At the DFT-HSE06 level, tetragonal LaMg2Zn2 (space group I4/mmm, tetragonal) (-1% biaxial strain in the (110) plane) shows a density of states within about 0.2 eV of the Fermi level of 0.637 states/eV per atom, an energy relative to the unstrained cell of 1.545 meV/atom and a mean in-plane stress, positive in tension of -1.105 GPa.

At the DFT-HSE06 level, hexagonal vanadium(III) nitride (space group P-62m, hexagonal) (on the lattice of TiN) shows a density of states within about 0.2 eV of the Fermi level of 0.230 states/eV per atom.

At the DFT-HSE06 level, AuCd-type NbPt (+3.6% shear strain between [010] and [001]) shows a density of states within about 0.2 eV of the Fermi level of 0.634 states/eV per atom, a mean Fermi velocity of 4.863 10⁵ m/s, an energy relative to the unstrained cell of 4.338 meV/atom and a shear stress of 2.288 GPa.

At the DFT-PBEsol level, LaEr2Al (space group P4/mmm) (remark: doubtful) shows a density of states within about 0.2 eV of the Fermi level of 3.366 states/eV per atom.

At the AM05 level, SrAgLiGe2 (space group I-4m2) (on the lattice of SrAgCuGe2) shows a density of states within about 0.2 eV of the Fermi level of 0.343 states/eV per atom.

According to PBEsol+SOC, HfTiVN3 (space group P3m1) has a density of states within about 0.2 eV of the Fermi level of 0.505 states/eV per atom.

According to DFT-HSE06, tetragonal TiZnZr (space group I4mm, tetragonal) has a density of states within about 0.2 eV of the Fermi level of 0.662 states/eV per atom and a mean Fermi velocity of 3.883 10⁵ m/s.

At the LDA (VWN) level, hexagonal InN2STi4 (space group P-6m2, hexagonal) shows a density of states within about 0.2 eV of the Fermi level of 0.527 states/eV per atom.

At the DFT-r2SCAN level, cubic Au2CaLa (space group Fm-3m, cubic) shows a density of states within about 0.2 eV of the Fermi level of 0.672 states/eV per atom, a mean Fermi velocity of 5.728 10⁵ m/s, a Drude plasma energy (mean over directions) of 5.211 eV and a resistivity times mean free path, ρλ (mean over directions) of 11.51 10⁻¹⁶ Ω m².

At the DFT-HSE06 level, bct indium metal (+3% biaxial strain in the (100) plane, other dimensions held) shows a density of states within about 0.2 eV of the Fermi level of 0.396 states/eV per atom and a mean Fermi velocity of 16.80 10⁵ m/s.

According to r²SCAN+SOC, MgGa2 (space group P-62m) has a density of states within about 0.2 eV of the Fermi level of 0.372 states/eV per atom.

At the DFT-HSE06 level, hexagonal CoSiTi (space group P-62m, hexagonal) (remark: doubtful: the average over energy may be far from the value at the Fermi level itself, and can even change the other way) shows a density of states within about 0.2 eV of the Fermi level of 0.363 states/eV per atom.